Computed values

formula  symmetry  system  theory  remark  result
orthorhombic boron monoselenide  Fmm2  -  HSE06+D3  -  lattice constant a 3.219 Å; lattice constant b 14.79 Å; lattice constant c 5.570 Å; density 4.497 g/cm³; mean distance to the nearest neighbour 1.893 Å
triclinic intermetallic Sr₃Au₂Sn₃Pb  P1  Cm site ordering, fraction of unlike pairs = 33%  optB88-vdW  -  density of states within about 0.4 eV of the Fermi level 0.405 states/eV per atom
rhombohedral gallium(II) sulfide  R3̄m  (101̄0) in-plane biaxial strain of +2%, no out-of-plane cell relaxation  rev-vdW-DF2  -  hole mass (harmonic mean over directions) 0.419 m_e; energy relative to the unstrained cell 3.532 meV/atom; mean in-plane stress, positive in tension 1.447 GPa
tetragonal Mg₂SnSiN₄  I4̄2m  under 1.5 GPa  TPSS  -  hole mass (harmonic mean over directions) 1.355 m_e
Ir2Ni2Ge3Si  Pm  +1.5% biaxial strain in the (010) plane  PBEsol  -  computed band gap 0.0 eV
monoclinic SrCaNi₄F₁₂ (strontium calcium nickel fluoride)  C2/m  -  PBEsol  -  largest spin moment on one atom 1.693 μB
CuPN2  I-42d  -0.8% biaxial strain in the (100) plane  GLLB-SC  doubtful  hole mass (harmonic mean over directions) 1.713 m_e
tetragonal intermetallic Pt₂CuAl  P4/mmm  -  EAM (force field)  doubtful: it relaxed to a cell whose proportions differ from the given one's by over 8%  volume 14 Å³/atom
trigonal PbSiP₂  P3m1  -  optB88-vdW  -  volume 27 Å³/atom
tetragonal intermetallic TaPd  P4/nmm  -  HSE06  -  density of states within about 0.2 eV of the Fermi level 0.335 states/eV per atom; mean Fermi velocity 7.214 10⁵ m/s
Zr12Al5TlN6  P-62m  -  PET-OMat-S (machine-learned potential)  -  shear modulus (Hill average) 74.82 GPa; Young's modulus (Hill average) 187.8 GPa; elastic constant C11 222.5 GPa; elastic constant C12 83.58 GPa; elastic constant C13 81.87 GPa; elastic constant C33 208.8 GPa
monoclinic intermetallic MoW₆  C2/m  -  GFN1-xTB (tight binding)  -  volume 17 Å³/atom
orthorhombic Ga₇P₃AsSb₃  Imm2  -  r2SCAN  -  computed band gap 0.0 eV
rhombohedral CsBiSSe  R3m  under biaxial strain of -0.8% in the (0001) plane  DD-r²SCANH  -  computed smallest direct gap 2.538 eV
trigonal Sr₃Fe₂PbO₉ (strontium iron lead oxide)  P3̄m1  -  r2SCAN  -  energy of formation -2.1 eV/atom
rhombohedral GaAl₂B₂As₅  R3m  -  PET-MAD-S 1.6 (machine-learned potential)  -  lowest optical phonon at the zone centre (negative if imaginary) 57.45 cm⁻¹